DFT results

Crystal & Symmetry & Theory & Distance between the nearest platinum and copper atoms [angstrom] & Shortest Cu–Cu distance [angstrom] & Distance between the nearest platinum and gallium atoms [angstrom] \\
\hline
Pt$_4$Cu$_2$Ga & P1, no. 1 & r2SCAN meta-GGA & 2.57 & 2.59 & 2.59 \\